Task: estimate the DFT-r2SCAN result for Ge5Se4S (C2/m) (remark: may be too low, without LO-TO splitting).
Answer: maximum phonon wavenumber 226 cm⁻¹

Task: estimate the DFT-r2SCAN result for Ba12Cl5F19 (P-62m).
Answer: maximum phonon wavenumber 350 cm⁻¹, maximum longitudinal phonon frequency at the Gamma point 350 cm⁻¹, phonon band centre 168 cm⁻¹, Debye temperature from the first moment of the phonon density of states 322 K, largest phonon band gap 0 cm⁻¹ and zero-point vibrational energy (ZPVE) 31.3 meV atom⁻¹

Q: What does DFT-r2SCAN give for Ca2YNbO6 (P2_1/c)?
A: The maximum phonon wavenumber is 768 cm⁻¹, the phonon band centre is 322 cm⁻¹, the Debye temperature from the first moment of the phonon density of states is 618 K, the largest phonon band gap is 122 cm⁻¹, the zero-point vibrational energy (ZPVE) is 59.9 meV atom⁻¹ and the mass-specific isochoric heat capacity at 298 K is 0.558 J/g·K.

Task: estimate the r²SCAN+U result for Fe2(SO4)3 (R-3).
Answer: maximum phonon wavenumber 1269 cm⁻¹, maximum longitudinal phonon frequency at the Gamma point 1263 cm⁻¹, phonon band centre 512 cm⁻¹, Debye temperature from the first moment of the phonon density of states 982 K, largest phonon band gap 387 cm⁻¹ and zero-point vibrational energy (ZPVE) 95.2 meV atom⁻¹

Task: estimate the DFT-r2SCAN result for Zr5CuSn3 (P63/mcm).
Answer: maximum phonon wavenumber 248 cm⁻¹, phonon band centre 141 cm⁻¹, Debye temperature from the first moment of the phonon density of states 271 K, largest phonon band gap 0 cm⁻¹, zero-point vibrational energy (ZPVE) 26.3 meV atom⁻¹ and mass-specific isochoric heat capacity at 298 K 0.246 J/g·K

Task: estimate the DFT-r2SCAN result for In7GaO12 (C2/c).
Answer: maximum phonon wavenumber 639 cm⁻¹, phonon band centre 333 cm⁻¹, Debye temperature from the first moment of the phonon density of states 639 K, largest phonon band gap 0 cm⁻¹, zero-point vibrational energy (ZPVE) 61.9 meV atom⁻¹ and mass-specific isochoric heat capacity at 298 K 0.370 J/g·K

Task: estimate the r²SCAN+U result for Ag3MnF7 (Cm) (remark: may be too low, without LO-TO splitting).
Answer: maximum phonon wavenumber 563 cm⁻¹

Q: What does DFT-r2SCAN give for Sc3ZrO6 (P21/m) (remark: may be too low, without LO-TO splitting)?
A: The maximum phonon wavenumber is 650 cm⁻¹.

Q: What does DFT-r2SCAN give for LaZr3F15 (R3m)?
A: The maximum phonon wavenumber is 680 cm⁻¹ and the maximum longitudinal phonon frequency at the Gamma point is 659 cm⁻¹.

Task: estimate the r²SCAN+rVV10 result for C4H4CoN2O6V2 (C2/c).
Answer: maximum phonon wavenumber 3213 cm⁻¹, phonon band centre 801 cm⁻¹, Debye temperature from the first moment of the phonon density of states 1537 K, largest phonon band gap 1576 cm⁻¹, zero-point vibrational energy (ZPVE) 149.0 meV atom⁻¹ and mass-specific isochoric heat capacity at 298 K 0.736 J/g·K

Task: estimate the r²SCAN+U result for SrNi2O4 (P2_1/m).
Answer: maximum phonon wavenumber 667 cm⁻¹, maximum longitudinal phonon frequency at the Gamma point 667 cm⁻¹, phonon band centre 357 cm⁻¹, Debye temperature from the first moment of the phonon density of states 685 K, largest phonon band gap 0 cm⁻¹ and zero-point vibrational energy (ZPVE) 66.4 meV atom⁻¹

Q: What does r²SCAN+rVV10 give for WSeS (P-6m2)?
A: The maximum phonon wavenumber is 429 cm⁻¹, the phonon band centre is 236 cm⁻¹, the Debye temperature from the first moment of the phonon density of states is 452 K, the largest phonon band gap is 0 cm⁻¹, the zero-point vibrational energy (ZPVE) is 43.9 meV atom⁻¹ and the mass-specific isochoric heat capacity at 298 K is 0.225 J/g·K.